monoclinic RhNi₃Ge₄ (Pm), neutral vacancy on the germanium sublattice (site 1 of 4), supercell size: 32 atoms, reference: pure elements by r²SCAN -> defect formation energy 2.34 eV
Zr2RuZn (P4/mmm), (110) surface, 9.2 Å film by r2SCAN+D3(BJ)-ATM -> γ_surf 1.98 J/m2